optB88-vdW//r²SCAN+rVV10 gives MoO2Cl2 adsorbed on a full inhibitor layer of 3-hexyne (bound by hexyne → C6H9* + ½ H2; 2.7 per nm²), less one molecule per cell, on clean (111) surface of copper (surface cell area 1.48 nm²) (remark: not checked against measurements) an adsorption energy for molecular (undissociated) adsorption, negative if favourable of -1.34 eV.